First-principles data

MgGaNO [Pca21], (100) surface, 14.0 Å film by SOGGA -> conduction band minimum below the vacuum level 3.33 eV
Ge3Si2C [P3m1], (11-20) surface, 9.2 Å film by r2SCAN+rVV10 -> conduction band minimum below the vacuum level 4.61 eV
(10-10) thallium(I) nitrite surface [No. 152], 15.9 Å thick film by MS1 (remark: doubtful: the cells may differ in a second way, such as a distortion that only some of them made, so their differences needn't come from the stated change) -> conduction band minimum below the vacuum level 3.12 eV
(110) SnGe5 surface [No. 36], slab thickness 12.3 Å, H-passivated by vdW-DF-C09 -> conduction band minimum below the vacuum level 3.52 eV
(100) ordered AlP0.25As0.5Sb0.25 surface [No. 121], 5.7 Å thick film by HSE06 -> conduction band minimum below the vacuum level 4.79 eV
(110) Zr2Pt2AlBi surface [No. 122], 11.2 Å thick film by HSE06 -> conduction band minimum below the vacuum level 3.84 eV
(100) Ag2SnTe3 surface [No. 36], 20.2 Å thick film by r²SCAN -> conduction band minimum below the vacuum level 4.41 eV
ZrNbNO3 [P21], (100) surface, 14.9 Å film by PBEsol (remark: doubtful: the cell isn't fully relaxed) -> conduction band minimum below the vacuum level 4.45 eV
MgVI4, neutral I-site vacancy (next to 2 Mg and 1 V) in a sheet, simulation box of 36 atoms by HSE06 -> conduction band minimum below the vacuum level 2.82 eV
(11-20) ordered In0.2Ga0.8As0.4Sb0.6 surface [No. 160], 8.5 Å thick film by PBEsol -> conduction band minimum below the vacuum level 3.97 eV
rhombohedral KO3I [R3m], (11-20) surface, 12.3 Å film by HSE06@PBE -> conduction band minimum below the vacuum level 2.59 eV
(001) B1 sodium hydride surface, 7.2 Å thick film by r2SCAN+D3(BJ) -> conduction band minimum below the vacuum level 0.63 eV
Cs3Bi2Cl9 [P321], (10-11) surface, 10.8 Å film by N12-SX -> conduction band minimum below the vacuum level 2.75 eV
(11-20) BaTlAs surface [No. 156], 6.9 Å thick film by MGGAC -> conduction band minimum below the vacuum level 2.48 eV
BaPb2F5I [P4/nmm], (100) surface, 9.0 Å film by PBEsol -> conduction band minimum below the vacuum level 3.50 eV
perovskite SrHfS3 [Pnma], (100) surface, 7.0 Å film by vdW-DF3-opt1 -> conduction band minimum below the vacuum level 4.09 eV
(010) BaMg2S3 surface [No. 71], 7.7 Å thick film by HSE06 -> conduction band minimum below the vacuum level 2.54 eV
Sn2TeSe6 [C2/m], sheet, 1 layer by rVV10 -> conduction band minimum below the vacuum level 5.28 eV
(010) Cs2AgCl7 surface [No. 139], 11.3 Å thick film by PBEsol -> conduction band minimum below the vacuum level 6.01 eV
(001) nickel metasilicate surface [No. 15], 7.3 Å thick film by PBEsol (remark: doubtful: the cells may differ in a second way, such as a distortion that only some of them made, so their differences needn't come from the stated change) -> conduction band minimum below the vacuum level 5.69 eV
(10-11) PdTl2F6 surface [No. 164], 10.4 Å thick film by r²SCAN -> conduction band minimum below the vacuum level 5.80 eV
InAl4Sb5 [I-4], (100) surface, 19.7 Å film by HSE06 -> conduction band minimum below the vacuum level 4.11 eV
(100) AlSiP3 surface [No. 62], 11.7 Å thick film by WC (remark: doubtful: the cells may differ in a second way, such as a distortion that only some of them made, so their differences needn't come from the stated change) -> conduction band minimum below the vacuum level 4.88 eV
(11-20) ordered CdS0.75Te0.25 surface [No. 160], 8.5 Å thick film by HISS+SOC -> conduction band minimum below the vacuum level 3.82 eV